First-principles data

compound & symmetry & system & theory & remark & defect formation energy [eV] \\
\hline
cesium scandium fluoride (CsSc$_{2}$F$_{7}$) & Cmmm, #65 & neutral vacancy on the F sublattice (V$_{F}$) (site 2 of 3), 30-atom cell, from the pure elements & SevenNet-0+D3(BJ) (machine-learned potential) & - & 5.69 \\
ordered Si$_{0.5}$Sn$_{0.5}$ & Fmmm, #69 & neutral H interstitial defect (H$_{i}$), 32-atom cell, Sn-rich & r2SCAN+D3(BJ)+SOC & doubtful: it includes the strain energy of another functional's geometry & 0.58 \\
In$_{4}$GaAs$_{3}$Sb$_{2}$ & Cm, #8 & neutral vacancy on the In sublattice (V$_{In}$) (site 4 of 4), 30-atom cell, from the pure elements & r2SCAN+D4+SOC & doubtful: it includes the strain energy of another functional's geometry & 3.33 \\
scandium copper zinc silicide (Sc$_{3}$CuZn$_{3}$Si$_{2}$) & P31m, #157 & neutral antisite Zn on the Si sublattice (Zn$_{Si}$), 27-atom cell, from the pure elements & BEEF-vdW & doubtful: it includes the strain energy of another functional's geometry & 1.04 \\